First-principles data

Compound	Case	Theory	(0/2+) defect level above the top of the valence band [eV]	(0/2+) defect level below the bottom of the conduction band [eV]	(2-/0) defect level above the top of the valence band [eV]	(2-/0) defect level below the bottom of the conduction band [eV]
laurionite-type lead hydroxyiodide	vacant oxygen site (Va_O)	DFT-HSE06	1.31	2.37	3.34	0.34